Simulation summary

Within linear response in r2SCAN, tetragonal calcium rhodium phosphide (CaRh2P2) (#139) (spin-orbit: if heavy) is found to have an electron-phonon coupling λ in r2SCAN, with any correction for spin-orbit coupling of 0.57. Within DFT (r2SCAN), the hexagonal ordered ReGe0.5Si0.5 (0001) surface (#187) is found to have a work function of 4.97 eV. HfRu2Ir2Ga2Al (R3m) was studied in Meep, on r2SCAN+rVV10, where its contrast of the mask's dense lines equals 95.9 % and its mask's difference in best focus between two pitches equals 5.4 nm. monoclinic Sb4BO6(BO3) (#4) was studied in hybrid DFT (HSE06), where its magnetic moment equals 0.00 μB/atom.